Computed values

Task: estimate the PBEsol on HSE06 bands result for electrons in Zn4Se3S (#215).
Answer: highest phonon energy 37 meV

Task: estimate the HSE06+SOC result for electrons in Ru2SbAs3 (#6).
Answer: Seebeck coefficient at 300 K (doping 1e+18 per cm³) -499 μV/K, Seebeck coefficient at 300 K (doping 1e+19 per cm³) -305 μV/K, Seebeck coefficient at 300 K (doping 1e+20 per cm³) -134 μV/K and Seebeck coefficient at 300 K (doping 1e+21 per cm³) -43 μV/K

Task: estimate the r2SCAN meta-GGA result for Cu2InGaSe4 (#121) (at 300 K).
Answer: frequency below which heat is carried in 100 nm grains (50%) 43 cm-1 and frequency below which heat is carried in 100 nm grains (90%) 98 cm-1

Q: What does r²SCAN+rVV10 give for BaCdSbF (#129)?
A: The highest phonon frequency is 309 cm-1, the highest longitudinal phonon frequency at gamma is 309 cm-1, the mean phonon frequency is 124 cm-1, the Debye temperature of the mean phonon frequency is 238 K, the widest phonon gap is 21 cm-1 and the zero point energy is 23.1 meV/atom.